DFT results

At the r²SCAN level, Gd₃(BO₃)₂F₃ [#15] (remark: the magnetic order is undecided) shows a magnetic moment per atom of 0.5 μB/atom.
According to HSE, BaPbBr₂F₂ [#99] has a ΔH_f of -2.5 eV atom⁻¹.
According to HSEsol, Zn₁₆Be₁₆Te₃₁Se [#44] has a computed electronic band gap E_g with SOC included of 2.12 eV, a calculated density of 5.50 g/cc and a signed distance to the hull of all other phases (positive above) of 28 meV per atom.
At the r²SCAN+rVV10 level, CuPtTe₄ [#10] shows a γ (most stable face and termination) of 0.33 J m⁻² and a work function of the most stable termination of the lowest-energy surface of 4.81 eV.